Simulation summary

[r2SCAN] CaNiGa [Pnma]: resistivity × MFP, worst axis = 22.3 ×10⁻¹⁶ Ω m²